formula & space group & case & theory & remark & result \\
\hline
CaPd2As2 & - & (100)-oriented film, slab thickness of about 9 Å, indexed in the ordered cell, As atoms nearest the surface replaced with Ge & PBEsol & - & average nearest-neighbor distance 2.586 angstrom; separation of the outermost nuclei along the surface normal 6.905 angstrom; nearest-neighbour distance from a substitution site to the rest of the slab 2.445 angstrom \\
WVSe4 & - & sheet & PW91 & - & maximum local spin moment 0.461 μ_B \\
monoclinic protactinium pentachloride & C2/c & neutral V_Cl (site 1 of 3), 36-atom host supercell & rVV10 & - & net μ_spin per cell 1 μ_B; maximum local spin moment 0.208 μ_B \\
monoclinic PbZrSeS2 & Pm & - & rev-vdW-DF2 & doubtful: the average over energy may be far from the value at the Fermi level itself, and can even change the other way & DOS within ~0.4 eV of E_F 0.245 states/eV per atom \\
rhombohedral CoCu & R-3m & (11-20)-oriented surface, film 7.5 angstroms in thickness & r²SCAN & - & workfunction 4.44 eV \\
GeSiO4 & C2/m & (100) surface, 13.1 Å film & SevenNet-0 (machine-learned potential) & - & E_surf 1.60 J/m^2 \\
calcite-type indium borate & - & neutral V_In, 40-atom host supercell & r²SCAN & - & net μ_spin per cell 2.999 μ_B; maximum local spin moment 0.292 μ_B \\
beta-zirconium nitride chloride & - & 2D sheet, 2 layers thick & PBE+D3(BJ) & - & cleavage energy E_cl 0.29 J/m^2 \\